Crystal; Space group; Theory; Result; observed
B2 YRh; -; r2SCAN+D3; unit-cell parameter a 3.397 Å; a = 3.41 Å (CsCl type, 298 K)
BiTeI; P3m1; revTPSS; atomic volume 39.9 A^3/atom; -